[r2SCAN] interstitial Si near the interface of SiO2 on Si3N4, 4.9 Å into the amorphous SiO2 from interface 2, bonded to 3 O at charge +4, bonded to 1 O + 2 Si at charge -2 (remark: one site in one model; shallow levels aren't counted; includes a wider rearrangement of the stack; probably a metastable form; the defect moves or rebonds away from this site; its depth differs with its charge): stable charge with the Fermi level at the VBM of amorphous Si3N4 = 3 e